Calculated properties

Q: What does HSE06 give for zinc at a substitutional site neighboring carbon at an interstitial site in Si (charge -1, spin 1/2, about C2v symmetry, nucleus: Si with 4 Si at 2.33 to 2.36 Å, 3.19 Å from the atom with the most spin, mean of 4 alike) (remark: a lower, rearranged state exists; the isotropic part lacks core polarization)?
A: The ²⁹Si Fermi contact term is -38.5 MHz and the anisotropic ²⁹Si hyperfine constant b (A∥ = a + 2b) is -3.27 MHz.

Task: estimate the DD-PBE0 on HSE06 geometries result for a silicon self-interstitial in zincblende Si$_{0.5}$Ge$_{0.5}$ [F$\bar{4}$3m, no. 216] (an ordered alloy, charge +1, spin 1/2, about C1 symmetry, nucleus: Si with 4 Ge at 2.38 to 2.40 Å, 3.47 Å from the atom with the most spin) (remark: this charge is never the stable one; sensitive to the k-mesh; the isotropic part lacks core polarization).
Answer: ²⁹Si Fermi contact term -17.8 MHz and anisotropic ²⁹Si hyperfine constant b (A∥ = a + 2b) -0.68 MHz

Task: estimate the r²SCAN on HSE06 geometries result for substitutional boron on the silicon site neighboring substitutional carbon on the nitrogen site in beta-Si$_3$N$_4$ (charge +1, spin 1/2, on the N site with 3 Si at a mean 1.73 Å, about C1 symmetry, nucleus: Si with 4 N at 1.70 to 1.90 Å, 2.71 Å from the atom with the most spin) (remark: the isotropic part lacks core polarization).
Answer: ²⁹Si Fermi contact term -11.4 MHz and anisotropic ²⁹Si hyperfine constant b (A∥ = a + 2b) -0.66 MHz

Q: What does HSE06 give for a carbon self-interstitial in 3C-SiC (3C polytype, charge +1, spin 1/2, about D2 symmetry, nucleus: Si with 4 C at 1.83 to 1.87 Å, 1.83 Å from the atom with the most spin, mean of 4 alike) (remark: the isotropic part lacks core polarization)?
A: The ²⁹Si Fermi contact term is -48.8 MHz and the anisotropic ²⁹Si hyperfine constant b (A∥ = a + 2b) is -4.90 MHz.

Q: What does DD-PBE0 on HSE06 geometries give for substitutional beryllium on the silicon site in low quartz (SiO$_2$) (charge -1, spin 1/2, about C1 symmetry, nucleus: Si with 4 O at 1.61 to 1.62 Å, 1.61 Å from the atom with the most spin) (remark: the isotropic part lacks core polarization)?
A: The ²⁹Si Fermi contact term is 23.9 MHz and the anisotropic ²⁹Si hyperfine constant b (A∥ = a + 2b) is 0.81 MHz.

Task: estimate the HSE06 result for substitutional carbon on the nitrogen site neighboring hydrogen at an interstitial site in sinoite (Si$_2$N$_2$O) (charge -1, spin 1/2, about C1 symmetry, nucleus: Si with 1 O at 1.64 Å, 2 N at 1.73 to 1.74 Å and 1 C at 1.78 Å, 2.44 Å from the atom with the most spin) (remark: this charge is never the stable one; the isotropic part lacks core polarization).
Answer: ²⁹Si Fermi contact term -2.38 MHz and anisotropic ²⁹Si hyperfine constant b (A∥ = a + 2b) -3.90 MHz